DFT results

| Compound | Symmetry | Theory | Result |
|---|---|---|---|
| Rh$_5$FeNb$_2$ | Pbam, #55 | r²SCAN | average Bader charge of Nb 1.43 e; average Bader charge of Fe 0.33 e; average Bader charge of Rh -0.64 e |
| W$_3$HfRb$_2$O$_{12}$ | R-3m, #166 | r²SCAN | Rb 4p orbital occupancy per atom 6.0; VBM-referenced center of mass of the occupied Rb 4p partial DOS -9.07 eV; Hf 5d orbital occupancy per atom 1.7; VBM-referenced center of mass of the occupied Hf 5d partial DOS -2.76 eV; W 5d orbital occupancy per atom 3.0; VBM-referenced center of mass of the occupied W 5d partial DOS -4.13 eV |
| InEuN | P4/nmm, #129 | r²SCAN | C$_{abs}$/V of a small sphere in water (400–700 nm) 34 μm²/μm³; C$_{abs}$/V of a small sphere in water (700–1350 nm) 5.4 μm²/μm³ |
| Mn$_5$B$_3$ | I4/mcm, #140 | r²SCAN | ε$_2$^inter(3 eV) 17; ε$_2$^inter(5 eV) 10 |